crystal; method; remark; energy barrier for the surface reaction from the adsorbed initial state [eV]
CH3NCH_ad → CH3NC_ad + H_ad on δ-Ni2Si (100) (Ni-terminated, axes b < a < c); r²SCAN+rVV10//rev-vdW-DF2; the same calculation in rev-vdW-DF2 missed its lab check; 0.94